BEEF-vdW run on PdCu3 (P63/mmc) (remark: doubtful: it includes the strain energy of another functional's geometry) finished: energy relative to the I4/mmm phase = -0.97 meV/atom
TPSS run on barium magnesium phosphide BaMg2P2 (No. 164) (remark: doubtful: it includes the strain energy of another functional's geometry) finished: energy relative to the I4/mmm phase = -33.85 meV/atom
LDA (VWN) run on Pt2CuIn intermetallic (No. 47) (remark: doubtful: it includes the strain energy of another functional's geometry) finished: energy relative to the I4/mmm phase = 44.62 meV/atom
PET-OMAD-S (machine-learned potential) run on Pd2Au intermetallic (No. 15) finished: energy relative to the I4/mmm phase = 10.19 meV/atom
DFT-PBEsol run on RhPtAl2 (Cmmm) finished: energy relative to the I4/mmm phase = 12.85 meV/atom, polycrystalline Poisson's ratio ν (Hill average) = 0.353, longitudinal wave speed c_L in a polycrystal = 5.291 km s⁻¹, speed of sound (shear waves, polycrystal) = 2.525 km s⁻¹, θ_D from the mean sound velocity = 353.0 K
PET-MAD-S 1.6 (machine-learned potential) run on Rh3Pt (Pm-3m) finished: energy relative to the I4/mmm phase = 3.12 meV/atom
MACE-MPA-0 (machine-learned potential) run on BaO2 (Fm-3m) finished: energy relative to the I4/mmm phase = 632.6 meV/atom
WC run on cubic TiAl3 (remark: doubtful: it includes the strain energy of another functional's geometry) finished: energy relative to the I4/mmm phase = 26.76 meV/atom
SevenNet-l3i5 (machine-learned potential) run on In (No. 166) finished: energy relative to the I4/mmm phase = 3.65 meV/atom
DFT (LDA) run on barium magnesium arsenide BaMg2As2 (No. 70) (remark: doubtful: it includes the strain energy of another functional's geometry) finished: energy relative to the I4/mmm phase = 37.27 meV/atom
hybrid DFT (HSE06) run on barium magnesium antimonide BaMg2Sb2 (No. 164) (remark: doubtful: it includes the strain energy of another functional's geometry) finished: energy relative to the I4/mmm phase = -38.61 meV/atom
DFT (r2SCAN) run on MoNi3 intermetallic (No. 223) finished: energy relative to the I4/mmm phase = 29.17 meV/atom